Simulation summary

r2SCAN+U run on SrFe₃O(PO₄)₃(001) surface [No. 11], terminated by O over O and P, from the bulk band edges finished: electron affinity χ = 5.55 eV
r2SCAN run on BiGaF₆(112̄0) surface [No. 148], terminated by F over 2 F, from the bulk band edges finished: electron affinity χ = 3.33 eV
r2SCAN run on zinc platinocyanide(100) surface [No. 132], terminated by a half layer of Zn over 2 N, from the bulk band edges finished: electron affinity χ = 3.44 eV
HSE06 run on Na₄P₄O₈N₄H₄·2H₂O(100) surface [No. 15], terminated by a half layer of Na₂H₂ over O, from the bulk band edges finished: electron affinity χ = -0.89 eV
r2SCAN run on titanite (calcium titanosilicate) [No. 15], (110) surface, terminated by O over CaSiO, from the bulk band edges finished: electron affinity χ = 4.51 eV
r2SCAN run on tetragonal strontium titanium trioxide(101) surface, terminated by a half layer of SrO₃ over Ti, SrO₃ and Ti, from the bulk band edges finished: electron affinity χ = 3.88 eV; vs observed: SrTiO3 (Pm-3m): electron affinity 3.9 eV
r2SCAN run on magnesium difluoride(100) surface [No. 205], terminated by F over Mg, from the bulk band edges finished: electron affinity χ = 1.82 eV
HSE06 run on spinel magnesium gallium oxide(110) surface, terminated by a half layer of Ga over O, from the bulk band edges finished: electron affinity χ = 2.60 eV
r2SCAN run on AgCd₂GaS₄(100) surface [No. 31], terminated by S over 2 Cd, from the bulk band edges finished: electron affinity χ = 4.54 eV
r2SCAN run on BeZnSn₂As₄(101) surface [No. 121], terminated by a half layer of Zn over As, from the bulk band edges finished: electron affinity χ = 4.44 eV
r2SCAN run on ZnAl₂SeS₃(001) surface [No. 1], terminated by a half layer of Al over Se, from the bulk band edges finished: electron affinity χ = 3.51 eV
HSE06 run on Bi3AsSe3 [P21/m], (10-1) surface, ending in Se over Se and Bi, from the bulk band edges finished: electron affinity χ = 4.83 eV
r2SCAN+rVV10 run on C₁₄H₁₂CdN₈S₂(011) surface [No. 2], terminated by S (out of CS) over C (out of CH), N (out of HN), Cd, HN, CH, H, CS and H, from the bulk band edges finished: electron affinity χ = 4.54 eV
r2SCAN+rVV10 run on Tl₅Te₂Cl(001) surface [No. 140], terminated by a half layer of Cl over 2 Tl, from the bulk band edges finished: electron affinity χ = 3.85 eV
r2SCAN+rVV10 run on Ag₂ZrTe₃(100) surface [No. 12], terminated by Ag over Te, from the bulk band edges finished: electron affinity χ = 4.14 eV
r2SCAN run on Ba₂P₂TeO₉(001) surface [No. 2], terminated by Te over O, from the bulk band edges finished: electron affinity χ = 2.07 eV
HSE06 run on FeIn(BO₃)₂(011̄2) surface [No. 148], terminated by a half layer of O over a half layer of B₂O₂, a half layer of O and FeIn, from the bulk band edges finished: electron affinity χ = 4.99 eV
HSE06 run on YBi₁₅O₂₄(011) surface [No. 6], terminated by O over 2 O and 3 O, from the bulk band edges finished: electron affinity χ = 3.59 eV
HSE06 run on ordered Mg₀.₅Cd₀.₅SiP₂(110) surface [No. 82], terminated by P over CdSi, from the bulk band edges finished: electron affinity χ = 3.92 eV
r2SCAN+rVV10 run on BiSbTe3 [P2/m], (001) surface, ending in 2 Te over BiSb, from the bulk band edges finished: electron affinity χ = 4.43 eV
HSE06 run on Tl₂PbGeS₄(100) surface [No. 14], terminated by Tl over S, from the bulk band edges finished: electron affinity χ = 2.90 eV
r2SCAN run on delafossite silver aluminium oxide(112̄0) surface [No. 166], terminated by AgAlO₂ over AgAlO₂, from the bulk band edges finished: electron affinity χ = 3.43 eV
HSE06 run on weberite-type La₃TaO₇(001) surface, terminated by 2 O over LaTa, from the bulk band edges finished: electron affinity χ = 1.71 eV
HSE06 run on Sn₂OF₂(110) surface [No. 12], terminated by F over Sn, from the bulk band edges finished: electron affinity χ = 2.52 eV